According to PBE+U, K$_3$B$_2$V$_3$O$_{12}$ (space group P$\bar{6}$2m) has a max. atomic spin moment m$_s$ of 0.000 μB. At the PBEsol level, ordered GeTe$_{0.25}$Se$_{0.75}$ (space group R3m) (+3.6% strain applied along the [0001] axis) shows a unit-cell edge length a of 7.921 angstrom, a c-axis lattice parameter of 10.44 angstrom, a mass per unit volume of 5.752 g/cc, a mean NN distance of 2.662 angstrom, a shortest Ge–neighbor distance in the first coordination shell of 2.640 angstrom and a distance from germanium to the furthest atom in its first coordination sphere of 3.130 angstrom.